With TPSS, we obtain for cubic Ba2AgSb (barium silver antimonide) (Fm-3m, no. 225) (+3% (001) biaxial strain) an E_strained − E_unstrained of 12.33 meV per atom and an average in-plane normal stress (+ tensile, − compressive) of 1.801 GPa.
With DFT-PBE, we obtain for orthorhombic YSbSe4 (Cmc2_1, no. 36) (at p = 1.5 GPa) an atomic volume of 27.2 Å3/atom.
Calculations on tetragonal InGa5Al2N8 (indium gallium aluminum nitride) (P-42m, no. 111) with DFT-r2SCAN yield a formation energy from the elements of -0.79 eV atom⁻¹.
Calculations on ScGaAl2N4 (Pm) (+4.5% biaxial strain in the (010) plane) with DFT-HSE06 yield a theoretical bandgap of 3.79 eV.